Calculations on trimethylaluminium adsorbed on a full inhibitor layer of bis(dimethylamino)dimethylsilane (bound by SiMe2(NMe2)2 + H* → SiC4H12N* + C2H7N; 2.1 per nm²), less one molecule per cell, on a-SiO₂ slab with 4.1 surface OH per nm² (in-plane cell area 1.45 nm², pressure of the gas 10 Pa) with transition-state theory on rev-vdW-DF2//r²SCAN+rVV10 (remark: not checked against measurements; one patch of a glass that a learned potential made; the reference layer relaxed to a lower form; the slab has a lower form; with estimated vibrations) yield a common logarithm of the fraction of sites occupied by the intact molecule at equilibrium at 250 °C, disregarding reactions of -4.0.
With r²SCAN+rVV10, we obtain for the reaction Al-O + H2O → Al-OH + H-O of one molecule with one Al-O bond in amorphous Zr2Al2O7 (at one 2.08 Å bond picked as typical, with the attacked Al bonded to 5 O, and the leaving O to 2 Al and 2 Zr at angles of 91°, 94° and 109° to the bond, with the molecule beside it, before it reacts) (remark: a learned potential made the glass; other bonds change too) a distance of the departing oxygen atom from the attacked aluminum atom of 2.83 Å, an interatomic distance from the attacked Al center to the O of the reacting molecule of 2.02 Å, a distance between the attacking molecule's oxygen and the transferring hydrogen of 1.03 Å and an interatomic distance between the departing O and the migrating H of 2.69 Å.
With PBE0-D3(BJ)/SMD//B3LYP-D4, we obtain for the aqueous cleavage of the Ga-O bond of Ga(OH)2(H2O)-OSi(OH)3 (a cluster model of a silicate of Ga) by acid hydrolysis with H3O⁺ (3 further explicit waters, etchant at 1 mol/L, hydrolysis) (remark: this method missed its lab check; includes the metal's uptake of water; the metal may hold too few waters; forms with a further bridge, which can be much lower, were left out) a Gibbs free energy of the reactant complex relative to the separated reactants at 25 °C of -15.0 kJ/mol, a Gibbs free energy of activation for Ga–O bond cleavage at 25 °C relative to the separated reactants of 18.9 kJ/mol and a G_rel of the product complex (25 °C, reference: infinitely separated reactants) of 1.7 kJ/mol.
Calculations on the reaction HfCl₂(NH₃)(g) + e⁻ → HfCl(NH₃)⁺(g) + Cl(g) + 2e⁻ with r²SCAN-D4//ωB97X-D3(BJ) (remark: not checked against measurements) yield a thermodynamic threshold energy at 0 K of 10.90 eV.
Calculations on the product complex of the gas-phase silylation AlH(CH3)2 + Si2Cl6 → Al(SiCl3)(CH3)2 + SiHCl3 (singlet) with ωB97M-V//ωB97X-D3(BJ) (remark: not checked against measurements) yield a H − H(separated reactants) at 298 K of -55.6 kJ/mol.
Calculations on a (0001) slab of elemental ruthenium (Ru) in P6₃/mmc (17.0 Å thick slab, relaxed (1×1) surface cell, cleaved between planes 2.13 Å apart, topmost Ru atom) with DFT-r2SCAN yield a vertical shift from the bulk lattice site (positive towards the vacuum) of -0.08 Å, an in-plane displacement from the bulk position of 0.00 Å, a Bader charge of -0.06 e and a shortest Ru-Ru interatomic distance of 2.574 Å.
With DD-RSH-CAM, we obtain for a substitutional palladium impurity (Pd_C) in carbon (C) in Fd3̄m (remark: less sure for a partly filled d or f shell) a (+2/+1) thermodynamic transition level above the valence band edge of 1.20 eV, a (+2/+1) thermodynamic transition level below the conduction band edge of 4.36 eV, a (+1/0) thermodynamic transition level above the valence band edge of 2.48 eV, a donor ionization energy (+1/0) of 3.08 eV, an acceptor ionization energy (0/-1) of 3.52 eV and a (0/-1) thermodynamic transition level below the conduction band edge of 2.04 eV.
With r²SCAN-D4//ωB97X-D3(BJ), we obtain for the gas-phase dissociative ionization e⁻ + WO2(NEtMe)2 → WO2(NEtMe)⁺ (rearranged) + NEtMe + 2 e⁻ (remark: not checked against measurements) a thermodynamic threshold energy at 0 K of 11.57 eV.
With PBE0-D3(BJ)//ωB97X-D3(BJ), we obtain for the gas-phase reaction e + Co(CO)(NO)(OH₂) → H₂O⁺ + Co(CO)(NO) + 2e (remark: not checked against measurements) a thermodynamic threshold energy at 0 K of 13.14 eV.
With HSE06 on r²SCAN geometries, we obtain for a Ga atom (bonded to 4 O; 2.97 Å from the defect) at an O vacancy (charge 0; the missing O was bonded to 1 In and 3 Ga; nearest metals Ga at 1.3 Å, In at 2.2 Å, Ga at 2.4 Å, Ga at 3.0 Å and In at 3.5 Å) in a-InGaO (In:Ga = 1:5) (remark: such values missed their lab check; a learned potential made the glass) a ⁷¹Ga quadrupole coupling C_Q (eQV_zz/h) of 13.7 MHz.
With CCSD(T)//PBE0-D3(BJ), we obtain for the gas-phase reaction SnMe3(NiPr2) → SnMe3(NHiPr) + propene (remark: not checked against measurements) a ΔH_rxn at 298 K of 61.2 kJ/mol.
With RPBE//rev-vdW-DF2, we obtain for an adlayer of Me-amd on Ru/Si-terminated CsCl-type RuSi(110) (0.97 nm² cell, Me-amd: N,N'-dimethylacetamidinate) (remark: not checked against measurements; the surface itself rearranges; at best metastable in rev-vdW-DF2; a forced packing, past saturation) an adsorbate formation energy, averaged over all adsorbates at 5.1/nm², with respect to CH₄(g), NH₃(g) and H₂(g) of 7.99 eV.